Simulation summary

Q: What does r2SCAN + spin-orbit coupling give for Ni2In-type strontium dihydride?
A: The σ/τ at zero doping and T = 900 K is 0.00010 ×10¹⁸ per Ω m s.

Q: What does r2SCAN give for AlCr2 (I4/mmm, No. 139) (T/K = 600) (remark: metallic, and in good metals electrons carry most of the heat; the lattice part leaves out scattering by electrons, so may be too high)?
A: The phonon thermal conductivity (κ_ph) is 26 W/(m K), the κ_lat without phonon-isotope scattering is 28 W/(m K), the polycrystalline lattice thermal conductivity (100 nm grain size) is 19 W/(m K), the lattice thermal diffusivity α_L is 8.7 mm²/s, the volumetric heat capacity at constant volume is 3.00 MJ/(m³ K) and the heat-capacity-weighted mean anharmonic linewidth relative to frequency (%) is 0.45.